DFT results

1. Hg₂AsI (space group R3m, No. 160): PBE volume 37 Å³/atom